Task: estimate the SG4 result for Mg₅Zr₂Ta₂ (Immm, no. 71).
Answer: DOS within ~0.4 eV of EF 0.669 states/eV per atom and formation energy referenced to the I4/mmm phases of Mg₅Zr₄ and Mg₅Ta₄ 21.85 meV/atom

Q: What does DFT-PBEsol give for a (11-20)-oriented V₂Ru₃Ge₂ surface (R3m, no. 160) (4.1 Å thick layer)?
A: The surface energy is 2.17 J m⁻².